1. HfO2 (hafnium oxide) (Pca21, orthorhombic), nitrogen substituting for oxygen, O site surrounded by 3 Hf atoms averaging 2.10 Å away, m_tot(q = +2) = 1 μB, m_tot(q = +1) = 0 μB, q = +2 not in its ground-state configuration: DFT-r2SCAN (remark: such barriers missed their lab check, and real ones can be far lower) classical activation energy for electron capture at charge +2, from the CC diagram 1.95 eV